Simulation summary

With HSE06 hybrid DFT, we obtain for an O vacancy near the amorphous SiO2/β-Ga2O3(010) interface (0.8 Å into the β-Ga2O3 from interface 1, at a site bonded to 2 Ga + 1 Si) (remark: one site in one model; a metastable level; this method missed its lab check; includes rebonding) a vertical level above valence band of β-Ga2O3 (charge +1 to 0) of 4.28 eV, a reorganisation energy released in charge state 0 after vertical charge transition from +1 of 1.42 eV, a vertical level above valence band of β-Ga2O3 (charge 0 to +1) of 0.78 eV, a reorganisation energy released in charge state +1 after vertical charge transition from 0 of 2.08 eV and a mass-weighted atomic displacement on charge capture or emission, ΔQ (+1/0) of 15.4 amu^½ Å.